LaPt2GaAl in P4/nmm; DFT (r2SCAN); dip position in the reflection spectrum 390 nm; reflectance at the dip 37 %
La6Ga5Al in Immm; DFT (r2SCAN); interband ε2 at 3 eV 11; interband ε2 at 5 eV 6.6
SrPuF5 in #15; DFT (r2SCAN); net spin moment 0.0 μB/atom
ZrTaCo2 in #38; DFT (r2SCAN); CIE L* 79; redness (a*) 2; b* value 0.00; C* value in CIELAB color space 2